Q: What does r2SCAN give for Mg4ZnGa [P4/mmm]?
A: The volume per atom is 19.5 Å³ per atom.